Computed values

1. amorphous oxide with a metal composition of In:Ga:Zn = 2:1:1, O atom (neighbours Ga at 1.86 Å (which has 3 O), Zn at 2.02 Å (4 O), In at 2.20 Å (6 O), Zn at 2.37 Å (6 O); 3.02 Å from the defect) at an O vacancy (charge +1; the missing O was bonded to 1 Ga and 2 Zn; nearest metals Ga at 1.8 Å, Zn at 2.0 Å, Zn at 2.8 Å, Zn at 3.0 Å and Zn at 3.3 Å): LAK on r2SCAN geometries (remark: not checked against measurements; a learned potential made the glass; this form is never the stable one in HSE06) isotropic ¹⁷O hyperfine coupling -42.7 MHz, principal ¹⁷O hyperfine value (smallest in size) -31.1 MHz, principal ¹⁷O hyperfine value (middle in size) -31.4 MHz, principal ¹⁷O hyperfine value (largest in size) -65.6 MHz
2. amorphous gallium zinc oxide with an atomic Ga:Zn ratio of 1:1, O atom (neighbours Ga at 1.87 Å (which has 5 O), Zn at 1.92 Å (4 O), Zn at 1.95 Å (4 O); 5.95 Å from the defect) at an O vacancy holding one H (charge 0; as H on metal; the missing O was bonded to 2 Ga and 1 Zn; nearest metals Zn at 1.8 Å, Ga at 1.9 Å, Zn at 2.5 Å, Ga at 2.8 Å and Ga at 3.3 Å): r²SCAN (remark: not checked against measurements; a learned potential made the glass; this form is never the stable one in HSE06) isotropic ¹⁷O hyperfine coupling -76.0 MHz, principal ¹⁷O hyperfine value (smallest in size) -64.0 MHz, principal ¹⁷O hyperfine value (middle in size) -64.0 MHz, principal ¹⁷O hyperfine value (largest in size) -101 MHz
3. amorphous Ga-Zn oxide (Ga:Zn = 2:1), O atom (neighbours Ga at 1.81 Å (which has 4 O), Zn at 1.91 Å (4 O), Zn at 1.96 Å (5 O); 5.08 Å from the defect) at interstitial H (charge 0; as H on metal; nearest metals Zn at 1.7 Å, Zn at 1.8 Å, Zn at 2.1 Å, Ga at 3.3 Å and Ga at 3.5 Å): LAK on r2SCAN geometries (remark: a learned potential made the glass; this form is never the stable one in HSE06) isotropic ¹⁷O hyperfine coupling -25.2 MHz, principal ¹⁷O hyperfine value (smallest in size) -12.3 MHz, principal ¹⁷O hyperfine value (middle in size) -12.6 MHz, principal ¹⁷O hyperfine value (largest in size) -50.8 MHz
4. amorphous gallium zinc oxide with an atomic Ga:Zn ratio of 5:1, O atom (neighbours Ga at 1.90 Å (which has 5 O), Ga at 1.91 Å (4 O), Ga at 1.92 Å (4 O); 2.31 Å from the defect) at interstitial H (charge 0; as H on metal; nearest metals Ga at 2.0 Å, Ga at 2.4 Å, Ga at 2.9 Å, Ga at 3.0 Å and Ga at 3.0 Å): LAK on r2SCAN geometries (remark: a learned potential made the glass; this form is never the stable one in HSE06) isotropic ¹⁷O hyperfine coupling -68.5 MHz, principal ¹⁷O hyperfine value (smallest in size) -54.7 MHz, principal ¹⁷O hyperfine value (middle in size) -55.1 MHz, principal ¹⁷O hyperfine value (largest in size) -95.7 MHz